Computed values

Compound  Space group  Theory  Remark  Result
AlCuP2S6  No. 146  r²SCAN+SOC  -  magnitude of the valence-band spin splitting 22 meV; conduction-band spin splitting 0.00 meV
Cd2Lu  No. 191  DFT-r2SCAN  -  d_NN(Cd–Cd) 2.82 Å; NN Lu–Cd separation 3.28 Å
Ba3In4Ge2  C2/m  DFT-r2SCAN  metallic, and in good metals electrons carry most of the heat  bulk modulus divided by modulus of rigidity 1.42; longitudinal wave velocity 3.49 km s⁻¹; shear-wave speed c_s 2.10 km s⁻¹; Debye-averaged speed of sound 2.33 km s⁻¹; Debye temperature 216 K; κ_min 0.42 W/(m·K)
Ge4InLa4Rh  No. 12  DFT-r2SCAN  -  mean Bader basin volume V_Bader of La 23.7 Å³; mean Bader basin volume V_Bader of Rh 21.7 Å³; mean Bader basin volume V_Bader of In 30.4 Å³; mean Bader basin volume V_Bader of Ge 25.4 Å³